Simulation summary

When LaSF in P6₃/mmc is calculated with r2SCAN, the m_n* parallel to the (001) plane is 0.59 m₀ and the electron effective mass m_e* along the c direction is 0.42 m₀.

We ran r2SCAN+rVV10 shifted to the HSE06 gap on potassium sodium ruthenium chloride (KNa₂RuCl₆) in R3 and found that its n_o(589 nm) is 1.81 and its n_c(589 nm) is 1.87.